Calculated properties

[r²SCAN] Ge1 Mg3 N1 (Pm-3m, no. 221): density of states within about 0.2 eV of the Fermi level = 0.546 states/eV per atom
[r²SCAN+rVV10] O4 Pb1 Pt1 (Cmmm, no. 65): density of states within about 0.2 eV of the Fermi level = 0.145 states/eV per atom
[HSE06] Mo1 Zr2 (P-3m1, no. 164): density of states within about 0.2 eV of the Fermi level = 0.954 states/eV per atom
[WC] Al2 As1 Sb1 (P4/mmm, no. 123), +2.4% axial strain in the [110] direction: density of states within about 0.2 eV of the Fermi level = 0.516 states/eV per atom, mean Fermi velocity = 6.272 10⁵ m/s, uniaxial stress, positive in tension = 2.872 GPa
[GGA-PBEsol] Pb2CdSSe2 (I4mm): density of states within about 0.2 eV of the Fermi level = 0.074 states/eV per atom
[TPSS] fcc Ca: density of states within about 0.2 eV of the Fermi level = 1.280 states/eV per atom, mean Fermi velocity = 4.280 10⁵ m/s
[r²SCAN] Al1 Zn1 Zr1 (I4mm, no. 107): density of states within about 0.2 eV of the Fermi level = 0.526 states/eV per atom, mean Fermi velocity = 5.063 10⁵ m/s
[SCAN+rVV10] P1 Sb1 Zr2 (P63/mmc, no. 194): density of states within about 0.2 eV of the Fermi level = 0.234 states/eV per atom
[r²SCAN] Ti2Fe (Cmcm): density of states within about 0.2 eV of the Fermi level = 0.677 states/eV per atom
[HISS] Co2 N1 (Pnnm, no. 58), +5.4% shear, axes [010] and [100] (remark: doubtful: it relaxed to a cell whose proportions differ from the given one's by over 8%): density of states within about 0.2 eV of the Fermi level = 0.358 states/eV per atom, energy relative to the unstrained cell = 12.63 meV/atom, shear stress = 8.585 GPa
[r²SCAN+SOC] C1 Nb1 Si1 Zr1 (P-6m2, no. 187), at the lattice parameters of ZrNbAlC: density of states within about 0.2 eV of the Fermi level = 0.473 states/eV per atom
[BEEF-vdW] BaOsO3 (Pm-3m), at 4 GPa: density of states within about 0.2 eV of the Fermi level = 0.872 states/eV per atom
[GGA-PBEsol] Al5 Ti3 (Cmmm, no. 65): density of states within about 0.2 eV of the Fermi level = 0.677 states/eV per atom
[HSE06] Ir1 Rh1 W2 (Cmmm, no. 65): density of states within about 0.2 eV of the Fermi level = 0.325 states/eV per atom, mean Fermi velocity = 9.353 10⁵ m/s
[r²SCAN+SOC] Cu2 La1 Ni3 (P6/mmm, no. 191), +1.2% equibiaxial strain in (0001): density of states within about 0.2 eV of the Fermi level = 0.552 states/eV per atom, energy relative to the unstrained cell = 3.065 meV/atom, mean in-plane stress, positive in tension = 2.819 GPa
[HSE06] V4Mo (R-3m), at 4 GPa: density of states within about 0.2 eV of the Fermi level = 0.982 states/eV per atom